RPBE predicts that lithium at the Σ3 (111)[1-10] symmetric tilt grain boundary in fcc copper (1 solute atom per 0.66 nm²) (remark: the same calculation in r2SCAN missed its lab check) has a solute segregation energy to the lowest-energy site from a substitutional site in bulk Cu (negative if bound) of -0.01 eV.